Calculated properties

Q: What does r²SCAN+rVV10 give for KCeSe4 in P4/nbm?
A: The V/N is 27.9 Å3/atom.

Q: What does r²SCAN give for CaCu4P2 in P42/mnm?
A: The maximum phonon energy is 43 meV.

Q: What does r²SCAN give for Ba2 O6 Pd1 Zr1 in Fm-3m (at 300 kelvin)?
A: The κ_L is 8.8 W m⁻¹ K⁻¹, the isotopically pure lattice thermal conductivity is 8.9 W m⁻¹ K⁻¹, the lattice thermal conductivity including grain-boundary scattering (100 nm grains) is 5.6 W m⁻¹ K⁻¹, the lattice thermal diffusivity is 3.6 mm²/s, the C_V/V is 2.46 MJ/(m³ K) and the heat-capacity-weighted anharmonic phonon linewidth as a percentage of frequency is 1.6.

Q: What does r²SCAN+SOC give for positive charge carriers (holes) in Pd1 Se3 Si1 in C2/m (remark: The undoped crystal's own electrons and holes change the coefficient by 10 μV/K or more up to 10¹⁸ per cm³ at 900 K, and the second set's often at heavier doping and lower temperature too. Those values hang on the gap, and on giving electrons and holes the same relaxation time. r2SCAN usually makes a gap too narrow. HSE06 gives these bands a gap of 1.82 eV)?
A: The Seebeck coefficient at 900 K and a carrier concentration of 1e+18 cm⁻³ is 475 μV K⁻¹, the Seebeck coefficient at 900 K and a carrier concentration of 1e+19 cm⁻³ is 592 μV K⁻¹, the Seebeck coefficient at 900 K and a carrier concentration of 1e+20 cm⁻³ is 399 μV K⁻¹ and the Seebeck coefficient at 900 K and a carrier concentration of 1e+21 cm⁻³ is 210 μV K⁻¹.